DFT results

rutile SnO2 (P42/mnm), vacancy of Sn, charge -3, spin 1/2, about C1 symmetry, nucleus: Sn with 6 O at 2.06 to 2.07 Å, 3.56 Å from the atom with the most spin | r2SCAN on HSE06 geometries (remark: the isotropic part lacks core polarization) | a_iso(¹¹⁹Sn) 34.6 MHz | anisotropic ¹¹⁹Sn hyperfine coupling constant b (A∥ = a + 2b) -1.06 MHz